Calculated properties

Crystal, Symmetry, Case, Functional, Remark, Result
Ta2AlC MAX phase, -, "Mn incorporated on the Ta sublattice, 1-in-16 replacement", HISS, -, average DOS within approximately ±0.4 eV of the Fermi level 0.231 states/eV per atom; spin polarization P close to the Fermi level 4.39 %; net spin magnetisation per cell 4.045 Bohr magnetons; largest on-site spin moment 3.958 Bohr magnetons
Ca2IrInN, #123, "Al incorporated on the In sublattice, 1-in-6 replacement", r2SCAN, -, average DOS within approximately ±0.4 eV of the Fermi level 0.429 states/eV per atom
WTi2C2Si, #194, -, OFR2, -, average DOS within approximately ±0.4 eV of the Fermi level 0.464 states/eV per atom
ScCrO4, #63, "vanadium incorporated on the Cr sublattice, 1-in-6 replacement", r²SCAN+rVV10, -, average DOS within approximately ±0.4 eV of the Fermi level 0.266 states/eV per atom; spin polarization P close to the Fermi level 99.95 %; net spin magnetisation per cell 5 Bohr magnetons; largest on-site spin moment 0.847 Bohr magnetons
CaPdCuGa, #160, -, PBEsol, -, average DOS within approximately ±0.4 eV of the Fermi level 0.444 states/eV per atom
L10 VRh, -, -, HSEsol, -, average DOS within approximately ±0.4 eV of the Fermi level 0.780 states/eV per atom
La4As3Se, #13, "neutral As-site vacancy (site 1 of 3), 32 atoms/cell", HISS, -, average DOS within approximately ±0.4 eV of the Fermi level 0.275 states/eV per atom
SnGe11, #146, -, GFN1-xTB (tight binding), -, average DOS within approximately ±0.4 eV of the Fermi level 0.095 states/eV per atom
PtAuGa2, #164, "neutral Ga-site vacancy, 36 atoms/cell", HISS, -, average DOS within approximately ±0.4 eV of the Fermi level 0.270 states/eV per atom
HfN, #194, -, rev-vdW-DF2, -, average DOS within approximately ±0.4 eV of the Fermi level 0.145 states/eV per atom
MnHfAs2, P-3m1, -, LDA, -, average DOS within approximately ±0.4 eV of the Fermi level 0.551 states/eV per atom; spin polarization P close to the Fermi level -12.93 %; largest on-site spin moment 2.950 Bohr magnetons
TaIr, #123, "neutral Ta-site vacancy, 32 atoms/cell", vdW-DF-cx, -, average DOS within approximately ±0.4 eV of the Fermi level 0.730 states/eV per atom
TiRh2Pd, #123, "neutral Ti-site vacancy, 32 atoms/cell", HISS, -, average DOS within approximately ±0.4 eV of the Fermi level 0.597 states/eV per atom
Ca2Ni4PAs3, #21, "Sb incorporated on the As sublattice (4-fold site), 1-in-9 replacement", LDA, -, average DOS within approximately ±0.4 eV of the Fermi level 0.556 states/eV per atom
Ti4Cu3Ag3, #38, -, r2SCAN, not the ground state, average DOS within approximately ±0.4 eV of the Fermi level 0.669 states/eV per atom; spin polarization P close to the Fermi level 4.29 %; largest on-site spin moment 0.712 Bohr magnetons
YPo, #225, -, HSE06, -, average DOS within approximately ±0.4 eV of the Fermi level 0.570 states/eV per atom
Co4PdSe8, I-4m2, "Al substituting for Co, 1 in 8", r²SCAN+rVV10, -, average DOS within approximately ±0.4 eV of the Fermi level 0.559 states/eV per atom
BaPtAl2, #63, "neutral Ba-site vacancy, 32 atoms/cell", PBEsol, -, average DOS within approximately ±0.4 eV of the Fermi level 0.513 states/eV per atom
Ba2ScIrO6, Fm-3m, "S substituting for O, 1 in 18", PBEsol, doubtful: the cell isn't fully relaxed, average DOS within approximately ±0.4 eV of the Fermi level 0.458 states/eV per atom; spin polarization P close to the Fermi level -11.92 %; net spin magnetisation per cell 2.332 Bohr magnetons; largest on-site spin moment 0.690 Bohr magnetons
V6Al2C, #71, "neutral vanadium-site vacancy (14-fold site), 36 atoms/cell", r2SCAN, -, average DOS within approximately ±0.4 eV of the Fermi level 0.735 states/eV per atom
Ni7RhAl8, #227, far configuration, HSE06, -, average DOS within approximately ±0.4 eV of the Fermi level 0.280 states/eV per atom
La14InAl, #123, -, HSE06, -, average DOS within approximately ±0.4 eV of the Fermi level 1.069 states/eV per atom
Na2MgIrO4, #10, "F incorporated on the O sublattice (6-fold site), 1-in-16 replacement", r2SCAN, -, average DOS within approximately ±0.4 eV of the Fermi level 0.291 states/eV per atom; spin polarization P close to the Fermi level -58.44 %; net spin magnetisation per cell 2.994 Bohr magnetons; largest on-site spin moment 0.497 Bohr magnetons
Y3RhGe3, #2, "neutral Ge-on-Rh antisite defect, 28 atoms/cell", HSE06, -, average DOS within approximately ±0.4 eV of the Fermi level 0.415 states/eV per atom
CrPt2Al, #123, "Ga incorporated on the Al sublattice, 25% Ga-doped", r2SCAN, -, average DOS within approximately ±0.4 eV of the Fermi level 0.464 states/eV per atom; spin polarization P close to the Fermi level 39.99 %; net spin magnetisation per cell 15.72 Bohr magnetons; largest on-site spin moment 3.551 Bohr magnetons
MgSc2CSn, #10, "Cd incorporated on the Mg sublattice, 1-in-6 replacement", HSE06, -, average DOS within approximately ±0.4 eV of the Fermi level 0.112 states/eV per atom
TaFeGe, #189, "Al incorporated on the Ge sublattice (next to 6 Fe and 3 Ta), 11.1% Al-doped", HSEsol, "doubtful: the cells may be in different spin or electronic states, so their differences needn't come from the stated change", average DOS within approximately ±0.4 eV of the Fermi level 0.517 states/eV per atom; net spin magnetisation per cell 19.48 Bohr magnetons
Co3Cu, #187, -, PBEsol, -, average DOS within approximately ±0.4 eV of the Fermi level 0.971 states/eV per atom; spin polarization P close to the Fermi level -51.00 %; largest on-site spin moment 1.524 Bohr magnetons
FeSi-type PtAl, -, "Mn incorporated on the Pt sublattice, 6.25% Mn-doped", AM05, -, average DOS within approximately ±0.4 eV of the Fermi level 0.246 states/eV per atom; spin polarization P close to the Fermi level -40.59 %; net spin magnetisation per cell 3.69 Bohr magnetons; largest on-site spin moment 3.169 Bohr magnetons
Mg2Y3Al, #164, -, r2SCAN, -, average DOS within approximately ±0.4 eV of the Fermi level 0.794 states/eV per atom
CaPd6Cu6, C2/m, "neutral Pd-on-Cu antisite (site 2 of 2), 26-atom cell", r2SCAN, "doubtful: the average over energy may be far from the value at the Fermi level itself, and can even change the other way", average DOS within approximately ±0.4 eV of the Fermi level 0.433 states/eV per atom
Sc3Rh, #62, -, HSE06, -, average DOS within approximately ±0.4 eV of the Fermi level 0.597 states/eV per atom